Computed values

## HgZn$_{5}$S$_{4}$Se$_{2}$ [P3m1, trigonal], $\mathrm{As_{S}}$ (site 1 of 4), substituted fraction x = 1/16
BLYP results
remark: doubtful
total magnetic moment per cell: 0.407 Bohr magnetons
maximum local spin moment: 0.116 Bohr magnetons